First-principles data

beta-gallia (space group C2/m), Ca-Be pair (CaGa–BeGa), -1 charge state, spin-1/2, at Ga sites with 4 and 6 O neighbors at average distances of 1.84 and 2.00 Å respectively, near-C1 symmetry by HSE06 -> summed spin population Σρ(Be) -0.01 electrons, summed spin population Σρ(Ca) 0.00 electrons, summed spin population Σρ(Ga) -0.01 electrons, summed spin population Σρ(O) 1.02 electrons